DFT-r2SCAN run on MnHfN2 in P3m1 finished: density = 8.85 g/cm³, energy above competing phases = 1 meV/atom, cohesive energy = 6.13 eV/atom
an independent-particle absorption spectrum with spin-orbit coupling (PBE, with HSE06's shift) run on NaLuO₂ in I4₁/amd, gap: HSE06, wavelength: 589, thickness: 500 finished: computed height of the onset of absorption above the band gap with spin-orbit coupling = 0.06 eV, spread of the onset of absorption between polarisations with spin-orbit coupling = 0.00 eV, absorption coefficient at 589 nm with spin-orbit coupling = 0.00 per μm, limiting solar efficiency of a film 500 nm thick with spin-orbit coupling = 0.0 %, refractive index at 589 nm with spin-orbit coupling = 1.92, birefringence at 589 nm with spin-orbit coupling = 0.026
DFT-HSE06 run on NaClO4 in I41/a finished: energy of formation = -0.52 eV/atom; vs lab value: NaClO4 (Cmcm): formation enthalpy -383.3 kJ/mol (298 K)
r2SCAN+U run on Mn2CrWO6 in P1 finished: computed band gap = 1.26 eV